Simulation summary

a-SiB1.19C1.905N0.667 (2.907 g/cc) by r2SCAN+rVV10 (remark: a learned potential made the glass) → modulus of elasticity 321 GPa, average coordination number 3.73, mean bond distance 1.692 Å, energy of formation ΔEf -0.00850 eV atom⁻¹, hydrostatic pressure 6.3 GPa
Fe2NiP amorphous alloy by r2SCAN (remark: a learned potential made the glass) → mass density ρm 7.240 g/cc, average coordination number 11.8, mean bond distance 2.527 Å, energy of formation ΔEf -0.206 eV atom⁻¹
a-GaGeTeS (atomic ratio Ga:Ge:Te:S = 10:18:57:15) by r2SCAN with HSE06's shift (remark: a learned potential made the glass) → n at 1550 nm 3.814
a-SiBaON (33.5 at.% Si, 8.9 at.% Ba, 20.7 at.% O and 36.8 at.% N) by r2SCAN (remark: a learned potential made the glass) → εs 10.3
a-Si20.5Al11.6Ti3.2O64.7 by r2SCAN (remark: a learned potential made the glass) → εs 5.49
amorphous Ge63Pb37 oxide by r2SCAN (remark: a learned potential made the glass) → εs 11.8
amorphous Fe51Ni29Ta20 by r2SCAN (remark: a learned potential made the glass) → mass density ρm 10.64 g/cc, average coordination number 12.4, mean bond distance 2.630 Å, energy of formation ΔEf 0.0581 eV atom⁻¹
a-Al24.1Ti10.1Sr4.7O61.1 by r2SCAN (remark: a learned potential made the glass) → εs 13.4
a-Si24.2Zn13.6O62.1 by r2SCAN (remark: a learned potential made the glass) → εs 6.56
a-Si20.7B10.3P3.4O65.5 by r2SCAN with HSE06's shift (remark: a learned potential made the glass) → calculated Eg (Tauc) 8.07 eV, n at 633 nm 1.480
amorphous Si72Y18Al10 oxide by r2SCAN (remark: a learned potential made the glass) → εs 6.37
a-La24.6Zr13.8O55.4N6.2 by r2SCAN+rVV10 (remark: a learned potential made the glass) → mass density ρm 6.023 g/cc, modulus of elasticity 93.0 GPa, mean cation coordination number 6.42, mean bond distance 2.365 Å, energy of formation ΔEf -3.47 eV atom⁻¹
a-Ti15Ge10.5Bi9.4O65.1 by r2SCAN+rVV10 (remark: a learned potential made the glass) → mass density ρm 5.425 g/cc, modulus of elasticity 73.5 GPa, mean cation coordination number 5.18, mean bond distance 2.009 Å, energy of formation ΔEf -2.35 eV atom⁻¹
a-Si15.4Mg14.9Al11Ti2.6O33.7N22.4 by HSE06 (remark: a learned potential made the glass) → calculated band gap (tail states included) 3.51 eV
amorphous As50Sn15Sb5Se30 by r2SCAN+rVV10 (remark: a learned potential made the glass) → mass density ρm 5.177 g/cc, modulus of elasticity 26.5 GPa, average coordination number 2.88, mean bond distance 2.598 Å, energy of formation ΔEf -0.0577 eV atom⁻¹